Q: What does GGA-PBE give for tetragonal Si2W (I4/mmm, tetragonal) ((001)-plane biaxial strain: -2.4%, cell clamped out of plane)?
A: The lowest optical phonon at the zone centre (negative if imaginary) is 283.6 cm⁻¹.

Q: What does GGA-PBE give for SnGeSi (Imm2) (+1.6% biaxial strain in the (100) plane, other dimensions held)?
A: The density of states within about 0.2 eV of the Fermi level is 0.094 states/eV per atom, the energy relative to the unstrained cell is 5.495 meV/atom and the mean in-plane stress, positive in tension is 1.985 GPa.